Calculated properties

Within r²SCAN, cubic Ag3Sc2V3O12 in Ia-3d, No. 230 (temperature: 300) is found to have a largest principal value of the lattice thermal conductivity tensor at 300 K calculated with the r²SCAN functional of 1.18 W/m·K, an isotopically pure average lattice thermal conductivity at 300 K (r2SCAN, BTE) of 1.22 W/m·K, a relative weight of four-phonon processes in the scattering of heat-conducting phonons at 300 K (r2SCAN Boltzmann transport) of 16.0 %, a cutoff MFP giving half of the total lattice thermal conductivity at 300 K by the BTE with the r2SCAN meta-GGA of 1.1 nm, an a-axis lattice thermal conductivity at 300 K (r2SCAN, phonon BTE) of 1.18 W/m·K and a b-axis lattice thermal conductivity at 300 K from the Boltzmann transport equation with r2SCAN of 1.18 W/m·K.
Within r²SCAN, from the optical spectrum, LuS2 in P4/nmm is found to have a plasma frequency ωp of the free electrons of 5.69 eV.
Within r²SCAN with the gap of HSE06, with independent particles, orthorhombic ordered Sn0.5Ge0.5B3 in Imma, No. 74 is found to have a largest principal refractive index at 1550 nm of 3.67.
trigonal Ca2YN2 in P-3m1, No. 164 was studied in GGA-PBEsol, where its phonon-limited electrical resistivity at 300 K in the lowest-resistivity direction equals 6.49 micro-ohm cm, its ratio of the largest to the smallest principal resistivity equals 48.56, its phonon-limited electrical resistivity at 77 K from the Ziman formula equals 0.70 micro-ohm cm, its phonon-limited temperature coefficient of resistivity α (300 K) equals 0.424 % per K, its electron momentum relaxation time at 300 K (Drude model) equals 97.3 fs and its plasma frequency (PBEsol) equals 2.28 eV.